Simulation summary

monoclinic HfO₂, Sr_Hf defect, total magnetic moment 0 μB for q = 0 and 1 μB for q = -1, metastable configuration at q = -1 / hybrid DFT (HSE06) (remark: one charge is never the lowest (negative U)) / mass-weighted lattice relaxation ΔQ between the 0 and -1 charge states 6.72 amu^½ Å / maximum ionic displacement between the 0 and -1 charge states 1.10 Å